Relaxed structures from a DFT study of the recoil ejection of Br from the surface of initially bare amorphous InGaZnO4, then modified (added HBr: 6.0 per nm²)

They can include metastable forms, forms that only their symmetry keeps from distorting, and reference structures, such as a clean host or a free molecule. Many lattices were held, and may come from another functional. Learned potentials proposed many of the starting structures, and made any amorphous part.

A slab (7 Br, 12 Ga, 13 H, 12 In, 51 O and 12 Zn atoms), relaxed in r2SCAN with the first 49 atoms held:
107
Lattice="10.829 0 0 0.3179 10.7511 0 0 0 27.4" pbc="T T F"
H 6.159 1.301 2.038
H 9.985 6.903 2
O 6.706 1.677 2.732
H 1.831 8.44 2.737
O 10.09 6.826 2.95
O 8.868 9.608 3.05
H 6.772 5.285 3.134
O 2.513 8.651 3.381
H 3.297 10.146 3.561
Zn 3.717 7.121 3.902
Zn 6.086 3.032 4.03
O 6.423 4.947 3.963
O 2.601 5.678 4.016
In 7.698 0.346 4.124
Zn 0.766 6.134 4.088
Ga 9.493 8.29 4.071
O 3.888 10.652 4.162
O 5.386 7.717 4.442
O 4.489 2.702 5.114
O 0.259 7.92 5.051
O 1.716 3.176 5.243
Zn 1.709 9.127 5.236
Ga 4.83 9.322 5.173
O 7.258 2.042 5.269
In 2.622 1.39 5.402
H 9.552 5.044 5.396
O 10.501 5.272 5.447
O 6.345 10.305 5.376
O 8.415 7.617 5.45
In 3.377 4.463 5.578
In 6.727 6.307 5.645
O 9.246 10.389 5.787
O 0.994 0.127 5.881
O 3.435 8.629 6.243
In 5.629 1.426 6.6
O 8.09 4.944 6.619
O 4.987 5.459 6.582
Ga 10.218 0.599 6.681
O 9.913 2.411 6.734
Zn 8.079 2.971 6.749
In 10.23 7.105 6.838
In 7.68 9.351 6.783
In 0.573 3.853 6.89
O 3.678 0.929 7.12
O 2.184 5.177 7.183
Zn 4.381 7.154 7.381
O 6.287 7.765 7.385
O 6.467 2.804 7.964
Zn 2.419 8.977 7.968
O 0.57 8.469 7.845
O 6.663 0.128 8.008
Zn 5.826 4.6 8.194
O 10.446 5.451 8.235
O 8.789 8.278 8.437
O 9.832 0.319 8.547
O 1.495 2.592 8.49
Ga 2.773 1.256 8.684
Ga 8.86 4.837 8.937
O 3.28 7.359 8.971
Ga 7.156 7.467 9.03
Ga 10.307 9.294 9.069
O 2.256 10.464 9.144
In 2.433 5.338 9.239
O 7.192 5.65 9.195
O 8.909 2.948 9.284
O 4.28 4.377 9.434
In 7.301 1.459 9.457
In 10.685 1.969 9.664
O 4.16 1.507 9.98
O 6.084 8.366 10.208
Zn 4.164 8.185 10.528
H 4.066 0.719 10.588
Ga 4.793 3.179 10.685
O 10.933 9.393 10.774
O 6.596 2.987 10.873
O 1.348 4.575 10.85
O 9.183 5.078 10.867
O 7.43 0.12 11.097
Zn 1.833 10.364 11.141
O 1.003 1.511 11.293
O 3.791 9.968 11.315
O 8.466 8.037 11.549
Ga 6.987 9.267 11.533
Ga 7.934 3.949 11.731
Ga 10.767 5.413 11.721
H 8.193 7.187 11.963
O 9.005 2.473 12.219
Br 3.61 6.536 12.248
H 4.072 9.913 12.248
O 3.882 3.23 12.282
Ga 10.137 8.672 12.251
In 1.767 2.998 12.506
O 10.95 7.04 12.529
H 9.676 2.809 12.846
Zn 7.932 0.893 12.853
H 4.382 2.908 13.061
O 10.892 4.178 13.167
Br 7.185 5.446 13.326
O 9.381 10.012 13.328
Br 5.959 9.118 13.588
Zn 1.73 7.186 13.709
Br 1.638 9.589 13.753
H 0.239 4.567 14.053
H 9.878 10.126 14.15
Br 6.465 1.851 14.375
Br 2.186 2.131 14.824
Br 1.482 5.918 15.612
